Calculated properties

| Formula | Theory | Remark | Bond dissociation energy at 0 K [eV] |
|---|---|---|---|
| dissociation of gaseous Cr(CO)₅(N₂) into Cr(CO)₅ and N₂ | ωB97M-V//ωB97X-D3(BJ) | not checked against measurements | 0.80 |